Simulation summary

ordered Si0.5Ge0.25Sn0.25 in R3m, #160 / PBEsol / lowest optical phonon at the zone centre (negative if imaginary) 58.76 cm⁻¹
PbSnS2, sheet, +0.75% biaxial strain in its plane / GLLB-SC / hole mass (harmonic mean over directions) 0.502 m_e
Ta2Nb3C2N3 in Amm2, #38, +2% equibiaxial strain in (001) / r2SCAN / density of states within about 0.2 eV of the Fermi level 0.494 states/eV per atom / energy relative to the unstrained cell 18.70 meV/atom / mean in-plane stress, positive in tension 13.34 GPa
iron orthogermanate in Fd-3m, #227 / PBEsol / magnetic moment 1.14 μB/atom
Pb2LaNbO6 in Pmm2, #25 / LDA (remark: doubtful) / hole mass (harmonic mean over directions) 0.834 m_e
mercury indium selenide in Aem2, #39 / PBE (remark: doubtful: it includes the strain energy of another functional's geometry) / formation energy -0.43 eV/atom
PtAgRh3 in R3m, #160 / PBE / calculated band gap 0.00 eV
LaH2 in Fm-3m, on the lattice of LuH2 / optB88-vdW / density of states within about 0.2 eV of the Fermi level 0.216 states/eV per atom / mean Fermi velocity 7.150 10⁵ m/s / elastic constant C11 178.9 GPa / elastic constant C12 209.0 GPa / elastic constant C44 11.78 GPa